Calculated properties

Crystal, System, Theory, Remark, Favored charge state with the Fermi energy at the 4H-SiC VBM [e], Stable defect charge in the n-type limit (E_F = E_CBM) of 4H-SiC [e]
interstitial hydrogen near the interfaces of SiO2 on the polar basal faces of 4H-SiC, "0.6 Å into the amorphous SiO2 from interface 1, the Si face, (0001), of 4H-SiC against SiO2, bonded to 1 Si at charge +1, bonded to 1 Si at charge -1", r²SCAN, one site in one model; shallow levels aren't counted, 1, -1